Simulation summary

When one HF molecule in hydrogenated amorphous silicon carbonitride (SiCN:H) with 39% H (modelled as Si36N22C28H54) (at one cell's lowest site, centred 2.25 Å from the nearest atom of the undisturbed glass, closest contact H to N 1.53 Å, at rest) is calculated with r2SCAN+rVV10 (remark: the glass is a bond-switching model; for the intact gas, which may also react with the glass), the harmonic wavenumber of the guest with the glass held still (highest mode) is 2260 cm-1, the harmonic wavenumber of the guest with the glass held still (2nd highest mode) is 1140 cm-1, the harmonic wavenumber of the guest with the glass held still (3rd highest mode) is 1070 cm-1, the harmonic wavenumber of the guest with the glass held still (4th highest mode) is 270 cm-1, the harmonic wavenumber of the guest with the glass held still (5th highest mode) is 190 cm-1 and the harmonic wavenumber of the guest with the glass held still (6th highest mode) is 80 cm-1.

We ran r2SCAN+rVV10 on one N2 molecule in HfSiO4 in non-crystalline form (most stable site in a single supercell, center 2.59 Å from the nearest unperturbed host atom, shortest guest–host distance d(N–O) = 2.65 Å, static) (remark: a learned potential made the glass) and found that its harmonic wavenumber of the guest with the glass held still (highest mode) is 2500 cm-1, its harmonic wavenumber of the guest with the glass held still (2nd highest mode) is 220 cm-1, its harmonic wavenumber of the guest with the glass held still (3rd highest mode) is 200 cm-1, its harmonic wavenumber of the guest with the glass held still (4th highest mode) is 140 cm-1, its harmonic wavenumber of the guest with the glass held still (5th highest mode) is 120 cm-1 and its harmonic wavenumber of the guest with the glass held still (6th highest mode) is 70 cm-1.

We ran r2SCAN+rVV10 on one Ar atom in glassy phosphosilicate network of composition Si32P4O74 with 0.125 P atoms per Si (most stable site in a single supercell, center 3.26 Å from the nearest unperturbed host atom, shortest guest–host distance d(Ar–O) = 3.27 Å, static) (remark: the glass is a bond-switching model) and found that its harmonic wavenumber of the guest with the glass held still (highest mode) is 70 cm-1, its harmonic wavenumber of the guest with the glass held still (2nd highest mode) is 60 cm-1 and its harmonic wavenumber of the guest with the glass held still (3rd highest mode) is 30 cm-1.

When one Ar atom in hydrogenated amorphous silicon (a-Si:H) containing 10% hydrogen (H12Si108 supercell) (saddle point at one simulation cell's bottleneck, 11-membered Si ring, centred 1.8 Å from the closest atom of the pristine glass, closest contact Ar···H 2.40 Å) is calculated with r2SCAN+rVV10 (remark: a learned potential made the glass; bonds of the glass change), the harmonic wavenumber of the guest with the glass held still (highest mode) is 240 cm-1 and the harmonic wavenumber of the guest with the glass held still (2nd highest mode) is 190 cm-1.

When one NH3 molecule in organosilicate glass (SiCOH) with one methyl group to each Si (modelled as Si22C22O33H66) (at one cell's lowest site, centred 2.46 Å from the nearest atom of the undisturbed glass, closest contact H to O 2.27 Å, at rest) is calculated with r2SCAN+rVV10 (remark: the glass is a bond-switching model), the harmonic wavenumber of the guest with the glass held still (7th highest mode) is 260 cm-1, the harmonic wavenumber of the guest with the glass held still (8th highest mode) is 220 cm-1, the harmonic wavenumber of the guest with the glass held still (9th highest mode) is 150 cm-1, the harmonic wavenumber of the guest with the glass held still (10th highest mode) is 120 cm-1 and the harmonic wavenumber of the guest with the glass held still (11th highest mode) is 100 cm-1.

When one NH3 molecule in amorphous silicon oxycarbide with 9% C and no H (modelled as Si42C10O64) (at one cell's bottleneck, in a ring of 9 Si, 2 C and 7 O atoms, centred 1.57 Å from the nearest atom of the undisturbed glass, closest contact H to O 1.70 Å, at the transition state) is calculated with r2SCAN+rVV10 (remark: the glass is a bond-switching model; for the intact gas, which may also react with the glass), the harmonic wavenumber of the guest with the glass held still (highest mode) is 3570 cm-1, the harmonic wavenumber of the guest with the glass held still (2nd highest mode) is 3470 cm-1, the harmonic wavenumber of the guest with the glass held still (3rd highest mode) is 3380 cm-1, the harmonic wavenumber of the guest with the glass held still (4th highest mode) is 1630 cm-1, the harmonic wavenumber of the guest with the glass held still (5th highest mode) is 1600 cm-1 and the harmonic wavenumber of the guest with the glass held still (6th highest mode) is 1380 cm-1.

When one Ar atom in amorphous SiO2 with one OH group to six Si (modelled as Si36O75H6) (at one cell's bottleneck, in a ring of 11 Si and 11 O atoms, centred 1.51 Å from the nearest atom of the undisturbed glass, closest contact Ar to H 2.49 Å, at the transition state) is calculated with r2SCAN+rVV10 (remark: the glass is a bond-switching model), the harmonic wavenumber of the guest with the glass held still (highest mode) is 260 cm-1 and the harmonic wavenumber of the guest with the glass held still (2nd highest mode) is 100 cm-1.

We ran r2SCAN+rVV10 on one HF molecule in densified amorphous SiO2 (at one cell's bottleneck, in a ring of 10 Si and 10 O atoms, centred 1.9 Å from the nearest atom of the undisturbed glass, closest contact H to O 1.55 Å, at the transition state) (remark: the glass is a bond-switching model; a lower path may be missing) and found that its harmonic wavenumber of the guest with the glass held still (highest mode) is 3300 cm-1, its harmonic wavenumber of the guest with the glass held still (2nd highest mode) is 970 cm-1, its harmonic wavenumber of the guest with the glass held still (3rd highest mode) is 720 cm-1, its harmonic wavenumber of the guest with the glass held still (4th highest mode) is 330 cm-1 and its harmonic wavenumber of the guest with the glass held still (5th highest mode) is 250 cm-1.

We ran r2SCAN+rVV10 on one Ar atom in hydrogenated amorphous silicon carbonitride (SiCN:H) with 21% H (modelled as Si46N32C26H28) (at one cell's lowest site, centred 2.08 Å from the nearest atom of the undisturbed glass, closest contact Ar to H 2.59 Å, at rest) (remark: the glass is a bond-switching model; bonds of the glass change) and found that its harmonic wavenumber of the guest with the glass held still (highest mode) is 110 cm-1, its harmonic wavenumber of the guest with the glass held still (2nd highest mode) is 70 cm-1 and its harmonic wavenumber of the guest with the glass held still (3rd highest mode) is 50 cm-1.

We ran r2SCAN+rVV10 on one He atom in amorphous TiO2 (at one cell's lowest site, centred 2.41 Å from the nearest atom of the undisturbed glass, closest contact He to O 2.46 Å, at rest) (remark: a learned potential made the glass) and found that its harmonic wavenumber of the guest with the glass held still (highest mode) is 320 cm-1, its harmonic wavenumber of the guest with the glass held still (2nd highest mode) is 270 cm-1 and its harmonic wavenumber of the guest with the glass held still (3rd highest mode) is 210 cm-1.

We ran r2SCAN+rVV10 on one CH4 molecule in a-SiN:H ([H] = 20 at.%, cell composition Si44N62H26) (at rest in the lowest-energy site of one cell, centered 3.08 Å from the nearest atom of the pristine glass, shortest H–H contact 2.53 Å) (remark: the glass is a bond-switching model) and found that its harmonic wavenumber of the guest with the glass held still (highest mode) is 3130 cm-1, its harmonic wavenumber of the guest with the glass held still (2nd highest mode) is 3120 cm-1, its harmonic wavenumber of the guest with the glass held still (3rd highest mode) is 3110 cm-1, its harmonic wavenumber of the guest with the glass held still (4th highest mode) is 2990 cm-1, its harmonic wavenumber of the guest with the glass held still (5th highest mode) is 1540 cm-1 and its harmonic wavenumber of the guest with the glass held still (6th highest mode) is 1530 cm-1.

When one He atom in AlN in non-crystalline form (most stable site in a single supercell, center 2.47 Å from the nearest unperturbed host atom, shortest guest–host distance d(He–Al) = 2.49 Å, static) is calculated with r2SCAN+rVV10 (remark: a learned potential made the glass), the harmonic wavenumber of the guest with the glass held still (highest mode) is 340 cm-1, the harmonic wavenumber of the guest with the glass held still (2nd highest mode) is 300 cm-1 and the harmonic wavenumber of the guest with the glass held still (3rd highest mode) is 210 cm-1.